Relaxed structures from a DFT study of one S atom on free-standing monolayer h-BN with a six-atom hole (one ring) whose 6 rim atoms each carry one H

They can include metastable forms, forms that only their symmetry keeps from distorting, and reference structures, such as a clean host or a free molecule. Many lattices were held, and may come from another functional. Learned potentials proposed many of the starting structures, and made any amorphous part.

A sheet (33 B, 6 H, 33 N and 1 S atoms), relaxed in r2SCAN+rVV10:
73
Lattice="14.9898 0 0 -7.4949 12.9816 0 0 0 14" pbc="T T F"
H 7.488 11.259 5.723
N -4.943 11.509 5.741
H -5.814 12.013 5.716
B 8.746 7.923 5.837
N -3.744 9.368 5.823
N 6.248 9.371 5.838
N 8.739 9.368 5.774
B -4.99 10.091 5.772
B 7.495 10.064 5.777
B -3.743 12.259 5.827
N 3.746 0.728 5.889
N 6.245 0.723 5.944
B 4.998 1.446 5.927
N 3.748 5.049 5.946
N 6.246 5.047 5.931
B 2.497 5.77 5.948
B 4.996 5.767 5.915
B 7.496 5.765 5.919
N -2.499 7.212 5.926
N -0.002 7.213 5.929
N 2.497 7.211 5.908
N 4.996 7.209 5.881
N 7.495 7.207 5.86
N 9.994 7.206 5.883
B -3.745 7.929 5.875
B -1.25 7.932 5.909
B 1.246 7.929 5.911
B 3.745 7.928 5.892
B 6.245 7.924 5.856
N -1.249 9.375 5.881
N 1.245 9.372 5.915
N 3.744 9.371 5.909
B -2.498 10.095 5.851
B -0.003 10.094 5.916
B 4.993 10.09 5.918
N -2.491 11.54 5.859
B -1.251 12.26 5.921
H 1.483 0.862 5.961
B 7.485 1.446 6.016
B 2.521 1.459 5.958
N 2.502 2.883 6.018
N 4.998 2.886 5.95
N 7.495 2.885 6.012
B 3.75 3.609 5.969
B 6.246 3.607 5.962
N 8.744 5.046 5.976
N 1.252 5.056 6.008
B -2.499 5.772 6.021
B -0.003 5.771 6.002
B 9.996 5.766 5.969
B 2.492 10.085 5.956
N -0.001 11.539 5.955
N 4.943 11.512 6.036
B 1.238 12.256 6.048
N 8.735 0.722 6.097
B 1.246 3.614 6.097
B 8.743 3.609 6.05
N 11.241 5.048 6.054
N -1.253 5.06 6.077
N 2.483 11.529 6.058
H 5.806 12.028 6.12
N 9.99 2.887 6.171
B -1.256 3.623 6.242
B 11.254 3.612 6.207
B 3.733 12.207 6.187
B 9.943 1.465 6.254
N 0.003 2.957 6.264
H 0 1.955 6.355
N 12.489 2.909 6.368
N 11.209 0.697 6.463
H 13.507 0.854 6.559
B 12.504 1.485 6.706
S 11.496 0.836 8.284

A sheet (33 B, 6 H, 33 N and 1 S atoms), relaxed in r2SCAN+rVV10:
73
Lattice="14.9898 0 0 -7.4949 12.9816 0 0 0 14" pbc="T T F"
H 5.829 12.02 5.881
H 13.528 0.867 6.008
H 7.515 11.283 6.031
N 11.265 0.752 6.1
B 10.012 1.47 6.117
B 12.497 1.476 6.072
N 7.525 2.905 6.14
N 10.02 2.907 6.095
N 12.517 2.9 6.084
B -1.217 3.631 6.116
B 8.772 3.627 6.112
B 11.268 3.628 6.092
N -1.221 5.074 6.113
N 6.278 5.066 6.138
N 8.775 5.067 6.103
N 11.272 5.068 6.095
B -2.467 5.791 6.104
B 0.032 5.79 6.137
B 7.526 5.784 6.114
B 10.024 5.788 6.098
N -2.466 7.231 6.112
N 0.032 7.233 6.141
N 7.527 7.225 6.103
N 10.025 7.229 6.102
B 6.279 7.937 6.124
B 8.776 7.946 6.104
B -3.714 7.95 6.111
B -1.217 7.953 6.133
N -3.712 9.388 6.128
N -1.215 9.394 6.147
N 6.283 9.381 6.111
N 8.769 9.391 6.105
B -4.959 10.113 6.141
B 7.526 10.086 6.091
N 3.781 0.746 6.214
N 6.278 0.741 6.18
N 8.771 0.742 6.155
H 1.52 0.878 6.239
B 2.556 1.476 6.22
B 5.033 1.464 6.194
B 7.524 1.463 6.159
H 0.031 1.957 6.19
N 2.536 2.902 6.201
N 5.03 2.905 6.183
N 0.031 2.963 6.16
B 1.281 3.631 6.176
B 3.784 3.628 6.186
B 6.278 3.625 6.154
N 1.284 5.074 6.157
N 3.781 5.068 6.171
B 2.53 5.789 6.164
B 5.028 5.785 6.156
N 2.529 7.23 6.163
N 5.028 7.226 6.156
B 3.777 7.945 6.173
B 1.28 7.952 6.16
N 1.282 9.395 6.17
N 3.775 9.387 6.194
B -2.465 10.115 6.15
B 0.031 10.116 6.163
B 2.527 10.114 6.194
N -4.914 11.528 6.194
N -2.46 11.558 6.173
N 0.031 11.558 6.168
N 2.521 11.558 6.192
H -5.785 12.031 6.227
B -3.711 12.276 6.197
B -1.217 12.279 6.174
B 1.273 12.281 6.173
B 5.031 10.067 6.257
N 5.022 11.554 6.291
B 3.738 12.306 6.25
S 5.168 11.638 8.119

A sheet (33 B, 6 H, 33 N and 1 S atoms), relaxed in r2SCAN+rVV10:
73
Lattice="14.9898 0 0 -7.4949 12.9816 0 0 0 14" pbc="T T F"
S 11.943 0.932 5.623
H -1.131 2.559 5.555
B 12.913 2.272 6.233
N 10.969 0.521 6.961
H 5.664 11.891 7.013
N 4.844 11.407 7.347
N 12.585 2.987 7.427
B 3.619 12.135 7.424
B 9.917 1.375 7.47
N 10.002 2.832 7.561
B 11.262 3.571 7.655
B 8.757 3.557 7.827
N 6.232 9.335 7.848
B 4.958 10.042 7.756
H 7.474 11.226 7.785
N 8.726 0.681 7.922
N 8.749 5 7.934
B 7.481 10.031 7.882
H -0.014 1.938 7.972
N 7.503 2.848 7.984
B -1.225 3.651 7.962
N 11.245 4.992 7.985
B 7.498 5.725 8.018
B 9.996 5.722 8.007
N 7.491 7.171 8.018
B 6.238 7.893 8.002
N 8.726 9.339 8.046
N 2.454 11.482 7.959
B 7.491 1.407 8.066
N -0.006 2.937 8.113
B 6.256 3.571 8.117
N 6.249 5.012 8.095
N 4.994 7.177 8.127
N 9.989 7.166 8.104
B 8.739 7.89 8.052
N 3.733 9.335 8.069
B 2.482 10.054 8.145
B 1.223 12.219 8.054
N 6.248 0.692 8.244
B -2.509 5.739 8.174
B 5 5.736 8.184
B -3.758 7.896 8.217
B 3.744 7.901 8.203
B -5.007 10.06 8.189
H -5.829 11.982 8.234
B 5.003 1.415 8.288
N 5.006 2.856 8.253
B 1.249 3.587 8.309
B 3.759 3.581 8.311
N -1.251 5.049 8.259
N 3.754 5.021 8.303
N -2.512 7.176 8.287
N -3.759 9.335 8.266
B -2.511 10.062 8.344
N -4.959 11.477 8.267
N -0.011 11.507 8.276
B -3.752 12.226 8.332
B -1.256 12.229 8.301
N 3.747 0.698 8.353
H 1.486 0.841 8.429
B 2.524 1.432 8.378
N 2.505 2.858 8.352
N 1.252 5.028 8.405
B 2.503 5.744 8.375
B 0.001 5.753 8.394
N -0.004 7.19 8.445
N 2.501 7.186 8.367
B -1.26 7.9 8.387
B 1.247 7.906 8.405
N -1.26 9.342 8.395
N 1.243 9.345 8.352
B -0.009 10.065 8.355
N -2.502 11.507 8.352

A sheet (33 B, 6 H, 33 N and 1 S atoms), relaxed in r2SCAN+rVV10:
73
Lattice="14.9898 0 0 -7.4949 12.9816 0 0 0 14" pbc="T T F"
H 1.496 0.877 5.821
B -4.983 10.106 5.846
H 7.499 11.277 5.808
N -4.936 11.523 5.816
H -5.807 12.027 5.8
N 3.757 0.743 5.868
B 2.53 1.473 5.872
B 5.01 1.461 5.914
N 2.506 2.898 5.931
N 5.004 2.902 5.925
B 3.756 3.624 5.93
N 3.754 5.065 5.943
N 6.252 5.063 5.943
B 5.002 5.784 5.937
B 7.501 5.781 5.945
N 5.001 7.226 5.936
N 7.5 7.224 5.909
N 10 7.221 5.93
B -3.739 7.944 5.931
B 6.25 7.943 5.916
B 8.751 7.939 5.895
N -3.736 9.382 5.887
N -1.241 9.389 5.948
N 6.253 9.391 5.912
N 8.746 9.384 5.851
B -2.49 10.11 5.91
B 7.501 10.081 5.854
N -2.483 11.554 5.897
B -3.733 12.272 5.856
B -1.24 12.275 5.948
N 6.257 0.738 5.95
B 7.503 1.459 6.011
N 7.502 2.901 6.004
B 1.25 3.626 6.009
B 6.254 3.622 5.955
N 1.255 5.068 5.998
N 8.75 5.061 5.993
B 0.003 5.785 6.025
B 2.503 5.786 5.962
B 10 5.78 5.991
N -2.492 7.225 5.979
N 0.005 7.227 5.984
N 2.503 7.228 5.962
B -1.243 7.947 5.971
B 1.254 7.949 5.976
B 3.751 7.948 5.959
N 1.255 9.392 5.991
N 3.75 9.388 5.996
B 0.006 10.112 5.98
B 2.502 10.114 6.033
B 4.995 10.114 5.994
N 0.007 11.555 5.998
N 8.751 0.738 6.087
H 0.015 1.949 6.15
N -0.002 2.957 6.116
B 8.749 3.621 6.057
N -1.249 5.068 6.102
N 11.248 5.06 6.06
B -2.494 5.786 6.053
N 4.947 11.533 6.107
N 2.496 11.557 6.122
H 5.825 12.031 6.122
B 1.251 12.276 6.077
B 9.991 1.46 6.224
N 9.994 2.902 6.183
B -1.25 3.629 6.223
B 11.244 3.624 6.2
B 3.741 12.279 6.237
N 11.233 0.74 6.436
N 12.487 2.908 6.397
B 12.386 1.527 6.801
S 13.689 0.881 7.938
H 5.6 12.689 8.2
